Ac2Mn2O3Se2 in I4/mmm / r²SCAN / electron effective mass 1.10 m_e
Li4 Na1 O6 Re1 in No. 12 / r²SCAN / electron effective mass 2.50 m_e
F5 Ga1 Sn1 in No. 71 / r²SCAN / electron effective mass 0.65 m_e
Mg2MnSc3S8 in C2/m / r²SCAN / electron effective mass 0.74 m_e
Cu2S in Pnma / r²SCAN / electron effective mass 0.19 m_e
N2 S3 Y4 in No. 15 / r²SCAN / electron effective mass 1.50 m_e
C30H48O in P1 / r²SCAN+rVV10 / electron effective mass 11.00 m_e
Al4 F9 K3 O8 P2 in No. 11 / r²SCAN / electron effective mass 0.54 m_e
Cd1 Cs1 Gd1 S3 in No. 63 / r²SCAN+rVV10 / electron effective mass 20.00 m_e
Mn1 P2 S6 in No. 146 / r²SCAN+rVV10 / electron effective mass 2.10 m_e
Ag1 Al1 P2 S6 in No. 5 / r²SCAN+rVV10 / electron effective mass 0.45 m_e
F6 Rb1 Tl1 Zn1 in No. 149 / r²SCAN / electron effective mass 0.90 m_e
Cl6 Mg1 Na1 Tl1 in No. 163 / r²SCAN+rVV10 / electron effective mass 1.40 m_e
Cs2 S4 Sn1 in No. 12 / r²SCAN+rVV10 / electron effective mass 0.90 m_e
Br6 Cs1 Pa1 Tl1 in No. 163 / r²SCAN+rVV10 / electron effective mass 11.00 m_e
Bi1 In1 Pd2 Ti2 in No. 122 / r²SCAN / electron effective mass 1.10 m_e